Calculated properties

RbPtGa4Ge2 (P4/mmm), compare: mixture by BEEF-vdW (remark: relaxed again to a volume 10% larger than its try's) => formation energy calculated with the BEEF-vdW functional -0.245 eV atom⁻¹, formation energy uncertainty from the BEEF-vdW ensemble 0.046 eV atom⁻¹, ensemble error estimate for the energy with respect to the mixture of competing phases 19 meV atom⁻¹, fraction of ensemble samples in which its formation from the competing phases is energetically favourable 7 %